Formula	System	Method	Remark	Principal ²⁷Al hyperfine value (smallest in size) [MHz]	Principal ²⁷Al hyperfine value (middle in size) [MHz]	Principal ²⁷Al hyperfine value (largest in size) [MHz]
AlN	complex formed by substitutional S on the N site and substitutional Ti on the Al site, charge 0, spin 1, about C3v symmetry, nucleus: Al with 4 N at 1.84 to 1.91 Å, 3.19 Å from the atom with the most spin, mean of 6 alike	HSE06	the isotropic part lacks core polarization	1.57	2.40	3.46
alpha-Al2O3	complex formed by substitutional C on the Al site and substitutional Ca on the Al site, charge +1, spin 1/2, about C1 symmetry, nucleus: Al with 6 O at 1.80 to 2.00 Å, 1.8 Å from the atom with the most spin	HSE06	a lower, rearranged state exists; the isotropic part lacks core polarization	-16.2	-20.3	-20.7